First-principles data

Crystal, System, Method, Remark, Result
amorphous HfO₂ with 6.7 OH/nm², "reaction OH* + PhSH → SPh* + H2O (PhSH = benzenethiol), 1.19 nm² supercell, gas pressure 10 Pa", transition-state theory on optB88-vdW//r2SCAN+rVV10, "r2SCAN+rVV10 missed its lab check on sticking probabilities; an approximate top, which may be no true saddle; one patch of a glass that a learned potential made; with estimated vibrations", log10 of the rate constant of the reaction from the adsorbed state in s⁻¹ (250 °C) 11.6
amorphous SiO₂ with 4.1 OH/nm², "reaction O-[C3H9Si]* + MoO2Cl2 → O-MoO2Cl* + [C3H9Si]Cl at a full inhibitor layer of (dimethylamino)trimethylsilane (bound by SiMe3(NMe2) + H* → SiC3H9* + C2H7N; 2.8 per nm²), less one molecule per cell,, 1.45 nm² supercell, gas pressure 10 Pa", transition-state theory on optB88-vdW//r2SCAN+rVV10, not checked against measurements; one patch of a glass that a learned potential made; the slab has a lower form; with estimated vibrations, log10 of the rate constant of the reaction from the adsorbed state in s⁻¹ (400 °C) 2.2
a-Si₃N₄ with an areal density of 4.3 per nm² for NH₂ and 4.3 per nm² for NH, "reaction [C7H5O2]* + MoO2Cl2 → Cl* + [C7H5O2]MoO2Cl at a full inhibitor layer of benzoic acid (bound by PhCOOH + NH2* → C7H5O2* + NH3; 4.3 per nm²), 1.16 nm² supercell, gas pressure 10 Pa", transition-state theory on optB88-vdW//r2SCAN+rVV10, not checked against measurements; a higher saddle may lie on the way; its edge-sharing tetrahedra may be unusually reactive; one patch of a glass that a learned potential made; the slab has a lower form; with estimated vibrations, log10 of the rate constant of the reaction from the adsorbed state in s⁻¹ (400 °C) -8.3
clean (110) surface of tungsten, "reaction MoOCl4 → MoOCl3* + Cl* at a full inhibitor layer of butanal (bound by butanal → C4H7O* + ½ H2; 4.0 per nm²), 1.48 nm² supercell, gas pressure 10 Pa", transition-state theory on rev-vdW-DF2//r2SCAN+rVV10, "not checked against measurements; from a constrained structure, not a true saddle; the adsorbed precursor is ionized, so this holds only at about one per cell; the inhibitors move aside, over an unknown barrier; the top may be a constrained point on the way into the layer; with estimated vibrations", log10 of the rate constant of the reaction from the adsorbed state in s⁻¹ (400 °C) 9.5
amorphous Al2O3 with 7.2 OH per nm², "reaction O-H* + WCl5 → O-WCl4* + HCl at a full inhibitor layer of aniline (bound by aniline + OH* → C6H6N* + H2O; 4.5 per nm²), 1.11 nm² cell, gas at 10 Pa", transition-state theory on rev-vdW-DF2//r2SCAN+rVV10, "not checked against measurements; from a constrained structure, not a true saddle; one patch of a glass that a learned potential made; the slab has a lower form; with estimated vibrations", log10 of the rate constant of the reaction from the adsorbed state in s⁻¹ (400 °C) -10.5
clean (0001) surface of ruthenium, "reaction Ru(tmm)(CO)3 → C7H5O3Ru* + H* (by C-H scission; Ru(tmm)(CO)3 = tricarbonyl(trimethylenemethane)ruthenium) at a full inhibitor layer of butanal (bound by butanal → C4H7O* + ½ H2; 3.8 per nm²), less one molecule per cell,, 1.57 nm² supercell, gas pressure 10 Pa", transition-state theory on rev-vdW-DF2//r2SCAN+rVV10, "not checked against measurements; an unconfirmed saddle; the inhibitors move aside, over an unknown barrier; with estimated vibrations", log10 of the rate constant of the reaction from the adsorbed state in s⁻¹ (250 °C) 10.1